Calculated properties

[PBEsol on r²SCAN+rVV10 geometries] a free-standing (001) film of 6 cation layers cut from θ (C2/m) Al2O3, indexed on a 11.8 × 2.9 × 5.6 Å cell, 2×1 cell, with 1 H2O taken up on each face per 34 Å² cell (remark: not checked against measurements): energy with respect to the bulk α phase (corundum, R-3c) and gas-phase H2O at 0 K = 217.8 meV per cation, energy of the crystal that it was cut from relative to the bulk α (corundum, R-3c) phase = 94.7 meV per cation